Simulation summary

1. interfacial As in the Cu(111)/bcc-Ta(110) coincidence-lattice supercell, one solute atom per 0.78 nm², matched at 14:10 surface cells, rotated by 10.2°, Ta strained by 3.1% and -2.7%: RPBE (remark: not checked against measurements; an idealized interface, with no sites tried inside the Ta) segregation energy at the most stable site, relative to a substitutional site in bulk Cu (negative = favorable segregation) -0.60 eV
2. Bi-doped Σ9 (114)[1-10] symmetric tilt grain boundary of fcc Cu, substituting for Cu 1.0 Å from the boundary plane, one solute atom per 1.08 nm²: r2SCAN (remark: this method missed its lab check) segregation energy relative to a substitutional site in bulk Cu (negative = favorable segregation) -0.30 eV
3. interfacial P at coincident Cu(111)/w-AlN(0001) (Al-terminated), substituting for Cu 1.3 Å from the interface plane, one solute atom per 0.72 nm², matched at 13:9 surface cells, rotated by 13.9°, AlN strained by -2.2% and -2.2%: r2SCAN (remark: not checked against measurements; an idealized interface, with no sites tried inside the AlN) segregation energy relative to a substitutional site in bulk Cu (negative = favorable segregation) -0.89 eV